Computed values

We ran r2SCAN+SOC on the point defect Ge_C (site 2 of 4) in rhombohedral C7 Nb3 Ta4 (space group #166) (Ge doping level: 3.57%) and found that its mean density of states in a window of roughly ±0.4 eV centred on E_F is 0.318 states/eV per atom.
When tetragonal La2 Mg5 Si3 (space group #99) is calculated with DFT-r2SCAN, the mean atomic volume is 22.7 Å³/atom.
When the (100) face of tetragonal Al2 Ca1 Zn2 (space group #139) (6.1 Å slab) is calculated with HISS (remark: doubtful: it includes the strain energy of another functional's geometry), the E_surf is 1.15 J m-2.
We ran DFT-PBEsol on La3LuAl4O12 (space group Im-3m) (remark: doubtful: the cell and its end members may not have kept one structure) and found that its mixing energy relative to LaAlO₃ and LuAlO₃ in the Pm-3m structure is 4.308 meV/atom.
We ran DFT-HSE06 on the point defect I_S in monoclinic Mg2 S1 Te3 Zn2 (space group #6) (1/4 substitution) and found that its theoretical largest eigenvalue gap in the neighborhood of the Fermi level is 2.267 eV and its theoretical occupied-unoccupied gap is 0.000 eV.
We ran DFT-PBEsol on the point defect W_Cu in rhombohedral β-CuCNS (1/8 substitution) (remark: doubtful: the moment doesn't fit the electron count, so bands are partly filled on this k-mesh) and found that its total spin moment per cell is 0.778 Bohr magnetons and its largest atomic spin magnetic moment is 0.142 Bohr magnetons.
When the neutral point defect V_Sn in cubic Ru1 Sn1 (space group #221) (32 atoms/cell) is calculated with MS-PBEl, the total spin moment per cell is 0.001 Bohr magnetons and the largest atomic spin magnetic moment is 0.000 Bohr magnetons.
We ran DFT (LDA) on the (11-20) face of trigonal Ag2 Ca1 S2 (space group #164) (10.3 Å slab) and found that its electron affinity χ is 4.27 eV.